First-principles data

RPA@r²SCAN predicts that Ti2NiPd5 [#139] has a mixing energy relative to TiPd3 and TiNi3 in the Pm-3m structure of 11.09 meV/atom.

r²SCAN+rVV10 gives neutral Cd_i in Cd5ZnSTe5 [#25] (vs. pure elements, 24 atoms/cell) (remark: doubtful: it includes the strain energy of another functional's geometry) a formation energy of 1.87 eV.

DFT-HSE06 gives Pd_Cu in Nb2CuAl3 [#194] (Pd doping level: 8.33%) a DOS within ~0.4 eV of EF of 0.237 states/eV per atom.

DFT (LDA) gives the (010) surface of Na2CN2 [C2/m] (14.8 Å film) an ionisation energy of 4.57 eV.

DFT (LDA) gives Ge_As (site 2 of 3) in Ga7P4As3 [#8] (1-in-9 replacement) a calculated E_gap (HOMO-LUMO) of 0.000 eV.

DFT-HSE06 predicts that Br substituting for Se (site 2 of 4) in FeSb2Se4 [P-1] (1 in 16) (remark: not the ground state; doubtful: the cells may differ in a second way, such as a distortion that only some of them made, so their differences needn't come from the stated change) has a M_tot per cell of 15 μB and a largest single-site spin moment (m_max) of 3.510 μB.

DFT-r2SCAN predicts that a neutral Mg-on-Zn antisite (next to 1 Se and 3 Te) in MgZn3SeTe3 [Cm] (32-atom cell, from the pure elements) has a formation energy of -1.00 eV.

DFT-HSE06 predicts that a CdHg2Zn2Se5(11-20) slab [#160] (8.4 Å slab) has a calculated VBM–CBM gap of 1.89 eV.

DFT-HSE06 predicts that the (101) surface of Sc5RhPd4 [P4/mmm] (12.8 Å film) (remark: doubtful: the k-mesh, or the interpolation on it, may be too coarse) has a DOS within ~0.2 eV of EF of 0.403 states/eV per atom.

PBEsol+DMFT predicts that Sn substituting for Al (8-fold site) in Sc3Co2Al4 [P-6] (1 in 12) has a maximum long-time d-shell magnetic moment in the paramagnetic phase of 0.172 μB and a maximum instantaneous local moment of a d shell of 1.442 μB.

mBEEF gives La2Pd2Pt2AgGa3 [#24] (remark: doubtful: it includes the strain energy of another functional's geometry) a mixing energy relative to La2Pd4AgGa3 and La2Pt4AgGa3 in the P-4m2 structure of -8.768 meV/atom.

DFT-HSE06 gives a BaIrCu(100) slab [#12] (10.6 Å slab) a WF of 2.34 eV.

HISS predicts that N_O (2-fold site) in WInO4 [#14] (1-in-16 replacement) has a DOS within ~0.4 eV of EF of 0.208 states/eV per atom.

DFT-PBEsol gives Y2TeSe [#194] an E_f of -1.68 eV/atom.

DFT-HSE06 predicts that Fe_Mo in molybdenum hemicarbide (Mo2C) [#162] (1-in-18 replacement) has a DOS within ~0.4 eV of EF of 0.454 states/eV per atom, a spin polarization near the Fermi level of -2.58 %, a M_tot per cell of 3.531 μB and a largest single-site spin moment (m_max) of 3.240 μB.

r²SCAN+rVV10 gives a BaIrNiZn(11-20) slab [#160] (6.4 Å slab) (remark: doubtful: the cells may differ in a second way, such as a distortion that only some of them made, so their differences needn't come from the stated change) a WF of 3.33 eV.

DFT-PBEsol gives N_O (site 1 of 4) in BaCaSn2O6 [#31] (1-in-24 replacement) a ΔE_sub of 5.08 eV.

DFT-PBEsol predicts that a (110)-oriented surface of elemental gallium (Ga) [#63] (15.7 Å slab) has a WF of 4.03 eV. Experimentally, Ga (Cmce) has a work function of 4.12 eV (photoelectric).

DFT-r2SCAN predicts that a Sr2AuSb(110) slab [#225] (13.7 Å slab) has an ionisation energy of 3.27 eV.

vdW-DF2 gives a Ti4InSiC2(11-20) slab [#187] (7.7 Å slab) a DOS within ~0.2 eV of EF of 0.658 states/eV per atom.

DFT-r2SCAN gives Mg4HfZrPb2 [#123] a DOS within ~0.4 eV of EF of 0.453 states/eV per atom and a mixing energy relative to Mg2HfPb and Mg2ZrPb in the P4/mmm structure of -0.335 meV/atom.

BEEF-vdW predicts that a KScRu2O6(100) slab [#44] (8.4 Å slab) (remark: doubtful: the run may have ended in a false, metastable or unconverged electronic or spin state) has a WF of 4.84 eV.

rMS-RPBEl gives Sn_Sb in CoZnSb [#216] (1-in-8 replacement) (remark: doubtful: it includes the strain energy of another functional's geometry) a ΔE_sub of 0.25 eV.

PBEsol+DMFT gives Ir3Co4 [#139] a maximum long-time d-shell magnetic moment in the paramagnetic phase of 0.966 μB, a maximum instantaneous local moment of a d shell of 1.691 μB and a QP mass enhancement of 2.510.